## Cs4AuCuAs2 (space group C2/m), +1.5% uniaxial strain along [100]
HISS results
theoretical band gap: 1.70 eV

## CdMgZnSSe₂ (space group Cc, no. 9), +1.5% [010] uniaxial strain, lateral dimensions fixed
LDA+U results
theoretical band gap: 1.39 eV

## Ca₃Cu₂Zn₂P₄ (space group P3̄m1, no. 164), ε_[0001] = -1.5%, uniaxial
HSE results
theoretical band gap: 0.87 eV

## CaLa₂ZrO₆ (space group R3̄, no. 148)
vdW-DF-cx+U+SOC results
theoretical band gap: 4.27 eV